- the reaction TiF4* → TiF3* + F* on Al-terminated Al3Ti(110) precovered with 17.1 Al per nm², 1.4 nm² cell: rev-vdW-DF2 (remark: a structure isn't fully relaxed; DFT didn't follow the whole path) length of the breaking Ti-F bond in the transition state 1.94 Å, TS imaginary mode frequency with a frozen slab (absolute value) 35 cm^-1, q_Bader(ads) at the TS -0.96 e, ΔZPE‡ (forward) 0.00 eV